| crystal | space group | case | functional | remark | result |
|---|---|---|---|---|---|
| wurtzite AlN | P63mc | C on Al's site, charge +2, spin 1/2, about Cs symmetry, nucleus: Al with 4 N at 1.89 to 1.90 Å, 4.61 Å from the atom with the most spin, mean of 2 alike | PBEsol on HSE06 geometries | - | ²⁷Al C_Q 1.59 MHz; N↑ − N↓ in the atom's Voronoi cell 0.005 electrons |
| tetragonal (P42/nmc) phase of Hf₀.₅Zr₀.₅O₂ doped with Ca on 9.38% of cation sites, with 4.69% of the O sites vacant for charge compensation | - | fully relaxed, single Zr₁₅Hf₁₄Ca₃O₆₁ SQS | r2SCAN+rVV10 | not checked against measurements; the tetragonal cell is distorted, and is tetragonal only on average; nearer to cubic than to tetragonal | computed energy band gap (counting any defect levels) 4.2 eV |
| second intermediate in the aqueous cleavage of the Ta-O bond of TaO(OH)2-OTaO(OH)2 (a cluster model of Ta2O5) by HF with H3O⁺ | - | 3 further explicit waters, etchant at 1 mol/L, its parts already together, a path on which the metal first binds the new group; at this point: with the bond whole and a new group other than water on the metal | ωB97M-V/SMD//B3LYP-D4 | - | Ta-O Wiberg bond order (bond to the leaving group) 0.44; partial charge on the central Ta from IAO population analysis 2.05 e; net atomic charge of the leaving O from IAO population analysis -0.81 e; bond order (Wiberg) of the new Ta–F linkage 0.65 |
| Mg and Si co-doped wurtzite AlN (8.33% and 8.33% of cation sites, respectively) | - | fully relaxed, single Al₄₀Mg₄Si₄N₄₈ SQS | HSE06 on r2SCAN+rVV10 geometries | this method missed its lab check | computed energy band gap (counting any defect levels) 5.0 eV |
| a-InGaZnO₄ | - | Zn atom (bonded to 4 O; 2.88 Å from the defect) at an O vacancy (charge +2; the missing O was bonded to 1 In, 2 Ga and 1 Zn; nearest metals Ga at 2.3 Å, In at 2.4 Å, Ga at 2.5 Å, Ga at 2.8 Å and Zn at 2.9 Å) | HSE06 on r2SCAN geometries | such values missed their lab check; a learned potential made the glass | ⁶⁷Zn NMR quadrupolar coupling parameter C_Q 34.1 MHz |
| H₂O on unpassivated GaAs(110) | - | 0.74 intact molecules per nm² | rev-vdW-DF2//r2SCAN+rVV10 | the same calculation in r2SCAN+rVV10 missed its lab check | E_slab+ads − E_slab − E_ads,free -0.80 eV |
| Zn and Zr co-doped wurtzite AlN (8.33% and 8.33% of cation sites, respectively) | - | (0001)-oriented film at -3% biaxial strain, single Al₄₀Zn₄Zr₄N₄₈ special quasirandom structure | r2SCAN+rVV10 | not checked against measurements | v_L along c at constant D 10.28 km/s |
| LaF₃ surface with (0001) orientation | - | top La atom (originally bonded to 9 F) carrying 2 Br (the surface has 2 F fewer), simulation cell with a 1.33 nm² cross-section parallel to the surface | r2SCAN+rVV10 | - | q_Bader(La) 2.33 e; total ligand charge from Bader analysis -1.42 e; Δz of the La atom (positive outward) 0.01 Å; shortest lanthanum–surface bond length 2.40 Å; CN of La to the surface (remaining bonds, excluding ligands) 7 |
| the reaction Ni(CH2CHCH2)Cp(g) + SiH3CH3(g) → NiSi(s) + CpH(g) + CH3CHCH2(g) + 1/2 H2(g) + CH3(g) | - | - | optB88-vdW//rev-vdW-DF2 | this method missed its lab check, putting depositions too far uphill | ΔE_el for the reaction 0.11 eV; ΔG_rxn (200 °C, each gas at 1 bar) -0.93 eV; ΔG_rxn (300 °C, each gas at 1 bar) -1.14 eV; ΔG_rxn (400 °C, each gas at 1 bar) -1.35 eV |
| In-Ga-Zn oxide (amorphous, 1:1:4 metal atomic ratio) | - | Zn atom (bonded to 4 O; 3.75 Å from the defect) at an O vacancy (charge 0; the missing O was bonded to 4 Zn; nearest metals Zn at 1.7 Å, Zn at 1.9 Å, Zn at 1.9 Å, Zn at 3.0 Å and In at 3.4 Å) | r2SCAN | not checked against measurements; a learned potential made the glass; with the core hole its sign may differ | Zn 1s XPS binding energy shift (initial-state approximation) referenced to the mean of all Zn sites in the defect-free film 0.12 eV; initial-state zinc 1s core-electron binding energy minus that of the same atom without the defect -0.09 eV |
| cyclo[C(CH₂CH₃)CH(O)CHCHCHCH]_ads → cyclo[C(CH₂CH₂)CH(O)CHCHCHCH]_ads + H_ads at the ruthenium (101̄1) surface | - | - | r2SCAN+rVV10//rev-vdW-DF2 | not checked against measurements | ΔE_r (each adsorbed species calculated separately) -0.49 eV |
| two-atom system of uncharged V and Au in free space | - | lowest electronic state found, relative to the separated-atom limit | scalar-relativistic PBE0 | not checked against measurements | E_int at R = 0.3 Å 10103.0 eV; E_int at R = 0.35 Å 6743.2 eV; E_int at R = 0.4 Å 4602.6 eV; E_int at R = 0.45 Å 3233.3 eV; E_int at R = 0.5 Å 2338.3 eV; E_int at R = 0.6 Å 1292.3 eV |
| 4H-carborundum | - | complex formed by a Si-on-C antisite and the C vacancy, 4H polytype, charge -1, spin 1/2, on the quasi-cubic site of C and the quasi-cubic site of C, about C1 symmetry, nucleus: Si with 3 C at 1.90 to 1.97 Å, with the most spin | DD-PBE0 on HSE06 geometries | - | N↑ − N↓ in the atom's Voronoi cell 0.247 electrons |
| O vacancy near the interface of amorphous HfO₂ on monolayer WS₂ | - | within a-HfO₂, 6.1 Å beyond interface 1, first shell of 3 Hf | HSE06+D3(BJ) | one site in one model; this method missed its lab check | isotropic 177Hf hyperfine parameter at the most spin-polarized atom in charge state +1 239.4 MHz |
| Mg at a Σ = 13 (431)[1̄11] symmetric tilt GB in body-centred cubic Mo | - | 1 solute atom per 1.01 nm² | r2SCAN | only its sign was checked against measurements | change in ideal work of separation per segregant atom, Rice-Wang thermodynamic model, segregant at its most favourable site on either fracture surface (negative if embrittling) -1.36 eV; change in work of separation per unit area (solute at its most stable site on either fracture surface) -0.22 J/m2 |
| amorphous SiO2 with 4.1 Si-CH3 per nm² | - | etch step (*O)3Si(CH3) + H2O(g) → (*O)3Si(OH) + CH4(g) (H2O replacing CH3), at the Si that starts bonded to O at 1.62, O at 1.64, O at 1.67 and C at 1.85 Å, whose 1.85 Å bond breaks, 1.45 nm² cell | HSE06-D3(BJ)//r2SCAN+rVV10 | one patch of a glass that a learned potential made; one site of one small amorphous model | computed electronic gap of the starting thin slab model, counting surface states 6.96 eV; highest occupied orbital energy of the initial slab on the absolute vacuum scale -7.94 eV; pre-reaction lowest unoccupied energy level of the slab with respect to vacuum -0.98 eV; computed transition-state bandgap of the thin slab with surface states 6.71 eV |